Simulation summary

We ran evGW@r²SCAN on Bi2O5Si in Cmc21 and found that its 50th-percentile optical transition energy is 8.716 eV. When Se_Te⁰ (site 4 of 4) in Hg3SeTe4Zn2 in Imm2 (30 atoms per supercell, pure elements as reference) is calculated with N12 (remark: doubtful: it includes the strain energy of another functional's geometry), the ΔEf is -0.17 eV. When Al_Ge (4-fold site) in Ca2Ge3Pd4Sn in C222 (substituted fraction x = 1/9) is calculated with PBEsol, the energy of substitution is -0.47 eV. When AsGa3NP in Imm2 is calculated with PBEsol, the compression modulus is 98 GPa. When S_Se in a sheet of ClSbSe (substituted fraction x = 1/10) is calculated with HISS, the E_vac − E_VBM is 6.68 eV. We ran HISS on the (11-20) facet of BiLuO3 in R3c (11.8 Å thin film) and found that its electron affinity (EA) is 2.70 eV. We ran r²SCAN on the (10-10) facet of PPdSc in P-62m (11.3 Å thin film) and found that its work function Φ is 2.89 eV. We ran optB86b-vdW on Pb_Sb in C2PSbTi4 in P-6m2 (substituted fraction x = 1/4) and found that its density of states N(E) averaged over approximately EF ± 0.4 eV is 0.483 states/eV per atom.